Computed values

P_In defect close to the pseudomorphic In<sub>0.5</sub>Ga<sub>0.5</sub>As-on-InP(001) interface, in the InP, 1.0 Å away from interface 1, site bonded to 2 arsenic and 2 phosphorus atoms by DFT-HSE06 (remark: one site in one model) → integrated spin density in charge state +1 1 Bohr magnetons, distance from the P atom to its nearest bonded neighbour, P, charge state +1 2.279 Å, q<sub>IAO</sub>(P), charge state +1 0.23 e, max. Hirshfeld spin per atom (As, q = +1) 0.30 Bohr magnetons
a Ga vacancy near the interface of Al2SiO5 on GaN(0001), 1.5 Å into the GaN from interface 2, the N face, (000-1), of GaN against Al2SiO5, at a site bonded to 4 N by DFT-HSE06 (remark: one site in one model; the defect moves or rebonds away from this site) → integrated spin density in charge state +4 1 Bohr magnetons, d<sub>min</sub>(N–N) across the vacancy, q = +4 1.26 Å, max. Hirshfeld spin per atom (N, q = +4) 0.77 Bohr magnetons
vacancy on the C sublattice near the nitrided SiO<sub>2</sub>/4H-SiC interface on the polar faces, 5.8 Å into the 4H-SiC from interface 2, the C face, (000-1), of 4H-SiC against nitrided SiO2, at a site bonded to 4 Si by DFT-HSE06 (remark: one site in one model) → integrated spin density in charge state 0 0.00 Bohr magnetons, d<sub>min</sub>(Si–Si) across the vacancy, q = 0 2.66 Å
Si dangling bond with three Si back-bonds in the presence of added OH, near the HfSiO<sub>4</sub>/Si(001) interface, 0.7 Å beneath the top (001) surface of Si in contact with HfSiO<sub>4</sub>, interface 1 by DFT-HSE06 (remark: one site in one model; its depth differs with its charge) → integrated spin density in charge state 0 0.00 Bohr magnetons
Zr on Si's site near the interface of Hf0.5Zr0.5O2/SiO2 on Si(001), a-Hf<sub>0.5</sub>Zr<sub>0.5</sub>O<sub>2</sub>, 0.6 Å from interface 3 = 2nd SiO<sub>2</sub>/Hf<sub>0.5</sub>Zr<sub>0.5</sub>O<sub>2</sub> interface, 4×O coordination by DFT-HSE06 (remark: one site in one model) → integrated spin density in charge state 0 0.00 Bohr magnetons, distance from the Zr atom to its nearest bonded neighbor, O, in the 0 charge state 1.883 Å, q<sub>IAO</sub>(Zr), charge state 0 1.63 e
Si dangling bond (backed by three O) with added NH2 near the interface of SiO2 on Si(110), d<sub>int</sub> = 4.3 Å (in a-SiO<sub>2</sub>, from interface #2) by DFT-HSE06 (remark: one site in one model) → integrated spin density in charge state 0 0.00 Bohr magnetons
O vacancy with 2 neighboring O replaced by 2 N, near the a-SiO<sub>2</sub>/a-InGaZnO<sub>4</sub> interface, d<sub>int</sub> = 0.8 Å (in a-InGaZnO<sub>4</sub>, from interface #1) by DFT-HSE06 (remark: one site in one model; involves a charge at which two N have bonded as N2 or its anion) → integrated spin density in charge state +6 0.00 Bohr magnetons
Ta on Hf's site near the interface of amorphous HfO2 on amorphous SiO2, 0.1 Å into the amorphous HfO2 from interface 2, at a site bonded to 7 O by DFT-HSE06 (remark: one site in one model) → integrated spin density in charge state -3 2 Bohr magnetons, distance from the Ta atom to its nearest bonded neighbor, O, in the -3 charge state 2.110 Å, q<sub>IAO</sub>(Ta), charge state -3 1.10 e, max. Hirshfeld spin per atom (Ta, q = -3) 1.44 Bohr magnetons
V_O–2H complex near the a-Al<sub>2</sub>O<sub>3</sub>/monolayer WSe<sub>2</sub> interface, d<sub>int</sub> = 1.7 Å (in a-Al<sub>2</sub>O<sub>3</sub>, from interface #1) by HSE06+D3(BJ) (remark: one site in one model) → integrated spin density in charge state +2 0.00 Bohr magnetons
F-substituted O dangling bond (one Si back bond) near the amorphous SiO<sub>2</sub>/monolayer MoS<sub>2</sub> interface, d<sub>int</sub> = 0.5 Å (in a-SiO<sub>2</sub>, from interface #1) by HSE06+D3(BJ) (remark: one site in one model) → integrated spin density in charge state 0 0.00 Bohr magnetons, distance from the F atom to its nearest bonded neighbor, Si, in the 0 charge state 1.570 Å, q<sub>IAO</sub>(F), charge state 0 -0.55 e
V_O–N complex near the a-Al<sub>2</sub>O<sub>3</sub>/a-InGaZnO<sub>4</sub> interface, d<sub>int</sub> = 1.4 Å (in a-Al<sub>2</sub>O<sub>3</sub>, from interface #2) by DFT-HSE06 (remark: one site in one model; the passivant doesn't stay bonded at the defect) → integrated spin density in charge state +5 0.00 Bohr magnetons, distance from the N atom to its nearest bonded neighbor, O, in the +5 charge state 1.188 Å, q<sub>IAO</sub>(N), charge state +5 0.39 e
Sb_Se point defect in suspended monolayer 1T-ZrSe<sub>2</sub> by DFT-HSE06 (remark: such sites, shapes and spins missed their lab check) → total magnetic moment (spin only) in charge state +2 1 Bohr magnetons, d<sub>min</sub>(Sb–Se) in charge state +2 2.67 Å, Bader charge on Sb (q = +2) 0.06 e, total magnetic moment (spin only) in charge state +1 0.0 Bohr magnetons, d<sub>min</sub>(Sb–Se) in charge state +1 2.71 Å, Bader charge on Sb (q = +1) -0.27 e